{"compound": "Au₆Cd₈Al", "space_group": "R3̄", "method": "DFT-r2SCAN", "shear modulus of elasticity [GPa]": 25, "Young modulus [GPa]": 68}